r2SCAN predicts that CrGeMnRu (space group #119) has a Fermi-level DOS projected onto Cr 3d orbitals (per eV per Cr atom) of 0.52, a Fermi-level DOS projected onto Mn 3d orbitals (per eV per Mn atom) of 0.24, a Fermi-level DOS projected onto Ru 4d orbitals (per eV per Ru atom) of 0.47, a Fermi-level DOS projected onto Ge 4s orbitals (per eV per Ge atom) of 0.021 and a Fermi-level DOS projected onto Ge 4p orbitals (per eV per Ge atom) of 0.15.

r2SCAN gives Co$_9$MgY$_2$ (space group #160) a Fermi-level DOS projected onto Y 4d orbitals (per eV per Y atom) of 0.44 and a Fermi-level DOS projected onto Co 3d orbitals (per eV per Co atom) of 0.64.

r2SCAN+rVV10 predicts that (O2)RhF6 (space group P-1) has a Fermi-level DOS projected onto Rh 4d orbitals (per eV per Rh atom) of 0.87, a Fermi-level DOS projected onto O 2p orbitals (per eV per O atom) of 0.37 and a Fermi-level DOS projected onto F 2p orbitals (per eV per F atom) of 0.14.

r2SCAN predicts that AsMn$_3$ (space group #139) has a Fermi-level DOS projected onto Mn 3d orbitals (per eV per Mn atom) of 0.52, a Fermi-level DOS projected onto As 4s orbitals (per eV per As atom) of 0.046 and a Fermi-level DOS projected onto As 4p orbitals (per eV per As atom) of 0.11.

r2SCAN+rVV10 gives Ba$_4$NP (space group #10) a Fermi-level DOS projected onto Ba 5d orbitals (per eV per Ba atom) of 0.26, a Fermi-level DOS projected onto P 3p orbitals (per eV per P atom) of 0.065 and a Fermi-level DOS projected onto N 2p orbitals (per eV per N atom) of 0.078.

r2SCAN gives AgCa$_4$ (space group #122) a Fermi-level DOS projected onto Ca 3d orbitals (per eV per Ca atom) of 0.60 and a Fermi-level DOS projected onto Ag 4d orbitals (per eV per Ag atom) of 0.022.

r2SCAN predicts that CoCr (space group #221) has a Fermi-level DOS projected onto Cr 3d orbitals (per eV per Cr atom) of 0.79 and a Fermi-level DOS projected onto Co 3d orbitals (per eV per Co atom) of 0.25.

r2SCAN gives CPtV$_3$ (space group #166) a Fermi-level DOS projected onto V 3d orbitals (per eV per V atom) of 0.47, a Fermi-level DOS projected onto Pt 5d orbitals (per eV per Pt atom) of 0.17 and a Fermi-level DOS projected onto C 2p orbitals (per eV per C atom) of 0.031.

r2SCAN gives Ba$_2$Mg$_6$RhZn (space group #166) a Fermi-level DOS projected onto Ba 5d orbitals (per eV per Ba atom) of 1.21, a Fermi-level DOS projected onto Rh 4d orbitals (per eV per Rh atom) of 0.32 and a Fermi-level DOS projected onto Zn 3d orbitals (per eV per Zn atom) of 0.005.

r2SCAN+rVV10 predicts that BaSrMgPd (space group R3m) has a Fermi-level DOS projected onto Ba 5d orbitals (per eV per Ba atom) of 0.58, a Fermi-level DOS projected onto Sr 4d orbitals (per eV per Sr atom) of 0.48 and a Fermi-level DOS projected onto Pd 4d orbitals (per eV per Pd atom) of 0.074.

r2SCAN predicts that Eu$_5$S$_{12}$Zr$_3$ (space group #189) has a Fermi-level DOS projected onto Eu 5d orbitals (per eV per Eu atom) of 0.045, a Fermi-level DOS projected onto Eu 4f orbitals (per eV per Eu atom) of 3.45, a Fermi-level DOS projected onto Zr 4d orbitals (per eV per Zr atom) of 0.024 and a Fermi-level DOS projected onto S 3p orbitals (per eV per S atom) of 0.092.

r2SCAN predicts that CaIrO$_4$ (space group #4) has a Fermi-level DOS projected onto Ca 3d orbitals (per eV per Ca atom) of 0.009, a Fermi-level DOS projected onto Ir 5d orbitals (per eV per Ir atom) of 0.20 and a Fermi-level DOS projected onto O 2p orbitals (per eV per O atom) of 0.078.

r2SCAN gives SrY (space group #129) a Fermi-level DOS projected onto Sr 4d orbitals (per eV per Sr atom) of 0.65 and a Fermi-level DOS projected onto Y 4d orbitals (per eV per Y atom) of 0.81.

r2SCAN gives Sc4CN (space group C2/m) a Fermi-level DOS projected onto Sc 3d orbitals (per eV per Sc atom) of 0.65, a Fermi-level DOS projected onto C 2p orbitals (per eV per C atom) of 0.036 and a Fermi-level DOS projected onto N 2p orbitals (per eV per N atom) of 0.018.

r2SCAN predicts that Cs$_2$Ni$_2$S$_4$U (space group #12) has a Fermi-level DOS projected onto Ni 3d orbitals (per eV per Ni atom) of 1.06, a Fermi-level DOS projected onto U 6d orbitals (per eV per U atom) of 0.22, a Fermi-level DOS projected onto U 5f orbitals (per eV per U atom) of 0.91 and a Fermi-level DOS projected onto S 3p orbitals (per eV per S atom) of 0.13.

r2SCAN gives AuIn$_2$Sr$_8$ (space group #12) a Fermi-level DOS projected onto Sr 4d orbitals (per eV per Sr atom) of 0.51, a Fermi-level DOS projected onto Au 5d orbitals (per eV per Au atom) of 0.023, a Fermi-level DOS projected onto In 5s orbitals (per eV per In atom) of 0.013 and a Fermi-level DOS projected onto In 5p orbitals (per eV per In atom) of 0.71.

r2SCAN+U+rVV10 predicts that Ag3MnBr2Cl6 (space group P-1) has a Fermi-level DOS projected onto Ag 4d orbitals (per eV per Ag atom) of 0.46, a Fermi-level DOS projected onto Mn 3d orbitals (per eV per Mn atom) of 0.063, a Fermi-level DOS projected onto Br 4p orbitals (per eV per Br atom) of 0.65 and a Fermi-level DOS projected onto Cl 3p orbitals (per eV per Cl atom) of 0.22.

r2SCAN predicts that CoNiPd$_6$ (space group #123) has a Fermi-level DOS projected onto Co 3d orbitals (per eV per Co atom) of 0.70, a Fermi-level DOS projected onto Ni 3d orbitals (per eV per Ni atom) of 2.41 and a Fermi-level DOS projected onto Pd 4d orbitals (per eV per Pd atom) of 0.87.

r2SCAN+rVV10 gives CLa$_2$Ru (space group #71) a Fermi-level DOS projected onto La 5d orbitals (per eV per La atom) of 0.66, a Fermi-level DOS projected onto La 4f orbitals (per eV per La atom) of 0.073, a Fermi-level DOS projected onto Ru 4d orbitals (per eV per Ru atom) of 0.69 and a Fermi-level DOS projected onto C 2p orbitals (per eV per C atom) of 0.25.

r2SCAN gives As$_2$CeLaO$_2$Zn$_2$ (space group #99) a Fermi-level DOS projected onto As 4p orbitals (per eV per As atom) of 0.003 and a Fermi-level DOS projected onto O 2p orbitals (per eV per O atom) of 0.002.